Simulation summary

crystal  space group  case  expt.  theory  remark  surface energy [J/m²]
(100) VWN₂ surface  No. 44  5.6 Å thick layer  -  r2SCAN+SOC  doubtful: it includes the strain energy of another functional's geometry  2.85
InGaAl2N4  I-4  (100) surface, 11.3 Å film  -  PBEsol  doubtful: it includes the strain energy of another functional's geometry  2.63
(110) rock-salt columbium carbide surface  No. 225  14.3 Å thick layer  NbC (Fm-3m): mean surface energy 2.35 J/m²  PBEsol  doubtful: it includes the strain energy of another functional's geometry  3.32
(110) PtSn₄ surface  No. 68  8.4 Å thick layer  -  r2SCAN+rVV10  doubtful: it includes the strain energy of another functional's geometry  0.78
(101̄0) Fe2P-type dipalladium silicide surface  -  22.4 Å thick layer  -  r2SCAN  doubtful: it includes the strain energy of another functional's geometry  1.54
(101) gadolinium oxyselenide surface  No. 139  7.3 Å thick layer  -  PBEsol  -  0.84
orthorhombic TiNiSi  Pnma  (100) surface, 9.2 Å film  -  PBE  -  2.66
(110) CuAl₇ surface  No. 47  6.8 Å thick layer  -  MACE-MPA-0 (machine-learned potential)  -  0.73